Calculated properties

MoN3Ti2Zr6 (C2/m) by PET-OMat-S (machine-learned potential) => shear modulus (Hill average) 55.42 GPa, Young's modulus (Hill average) 146.0 GPa, highest zone-centre vibration of the computed cell 645.9 cm⁻¹, energy of mixing from MoZr2N and TiZr2N in the Immm structure -12.29 meV/atom, Poisson's ratio (Hill average) 0.317, longitudinal speed of sound in a polycrystal 5.684 km/s
CdS3TeZn3 (P3m1) by PET-OMAD-S+D3(BJ) (machine-learned potential) => shear modulus (Hill average) 21.48 GPa, Young's modulus (Hill average) 58.15 GPa, elastic constant C11 90.40 GPa, elastic constant C12 51.68 GPa, elastic constant C13 45.57 GPa, elastic constant C33 134.3 GPa